| formula | space group | theory | energy of formation [eV/atom] |
|---|---|---|---|
| CaAu5Ga2 | No. 71 | r2SCAN meta-GGA | -0.39 |